monoclinic CaC2N2Se2 (space group C2/c) (+3.6% uniaxial strain along [010]) was studied in HSE, where its longest N bond length in the first coordination shell equals 1.171 Å. Within HSE, ScMoN3 (space group Ama2) is found to have a longest N bond length in the first coordination shell of 1.946 Å. Within r²SCAN, orthorhombic ordered YSc0.5In0.5N2 (space group Cmmm) (+2.4% biaxial strain in the (001) plane) is found to have a longest N bond length in the first coordination shell of 2.571 Å and an out-of-plane strain normal to (001) of -1.106 %. Ca2N2F (space group C2/c) (-1% biaxial strain in the (001) plane) was studied in r²SCAN, where its longest N bond length in the first coordination shell equals 1.326 Å and its out-of-plane strain normal to (001) equals 0.600 %. Within HSE, orthorhombic Al2InNAs2 (space group Imm2) is found to have a longest N bond length in the first coordination shell of 1.869 Å. InGa3As3N (space group Pm) (+1.2% uniaxial strain along [001]) was studied in r²SCAN, where its longest N bond length in the first coordination shell equals 1.975 Å and its average Poisson strain equals -0.280 %. orthorhombic ordered Ga0.4Al0.6N (space group Imm2) (at 10 GPa) was studied in r²SCAN, where its longest N bond length in the first coordination shell equals 1.933 Å and its volume change equals -4.328 %. Within r²SCAN, orthorhombic Al2GaN3 (space group Imm2) (-2% biaxial strain in the (001) plane) is found to have a longest N bond length in the first coordination shell of 1.949 Å and an out-of-plane strain normal to (001) of 2.051 %. Within r²SCAN, orthorhombic ordered In0.25Al0.75N (space group Amm2) (+1.5% biaxial strain in the (001) plane) is found to have a longest N bond length in the first coordination shell of 2.119 Å and an out-of-plane strain normal to (001) of -1.742 %. triclinic NSe2O (space group P-1) (at 0.5 GPa) was studied in r2SCAN+D3(BJ), where its longest N bond length in the first coordination shell equals 1.817 Å and its volume change equals -3.172 %. Within r²SCAN, monoclinic Al2In2N3Sb (space group Pm) (+3% biaxial strain in the (100) plane) is found to have a longest N bond length in the first coordination shell of 2.054 Å and an out-of-plane strain normal to (100) of -1.814 %. Within r²SCAN, InB3N4 (space group Cm) (-0.5% biaxial strain in the (001) plane) is found to have a longest N bond length in the first coordination shell of 1.601 Å and an out-of-plane strain normal to (001) of 0.394 %. monoclinic ordered Sc0.25In0.25Al0.5N (space group C2/m) (at 2 GPa) was studied in r²SCAN, where its longest N bond length in the first coordination shell equals 2.264 Å and its volume change equals -0.847 %. orthorhombic InSc2N3 (space group Immm) (-1.6% biaxial strain in the (010) plane) was studied in r²SCAN, where its longest N bond length in the first coordination shell equals 2.313 Å and its out-of-plane strain normal to (010) equals 1.257 %. Within r²SCAN, orthorhombic In5NP3As (space group Imm2) is found to have a longest N bond length in the first coordination shell of 2.281 Å. In2Ga2N3As (space group Pmm2) (+1.2% biaxial strain in the (010) plane) was studied in r²SCAN, where its longest N bond length in the first coordination shell equals 2.191 Å and its out-of-plane strain normal to (010) equals -0.847 %.